[r2SCAN on HSE06 geometries] alpha-GaN, Li atom occupying a Ga lattice site complexed with a Si atom occupying a Ga lattice site, charge 0, spin 1/2, about Cs symmetry, nucleus: Ga with 4 N at 1.95 Å, 4.37 Å from the atom with the most spin, mean of 2 alike: ⁶⁹Ga quadrupolar coupling constant CQ = 2.18 MHz, local spin population from Voronoi analysis = 0.001 electrons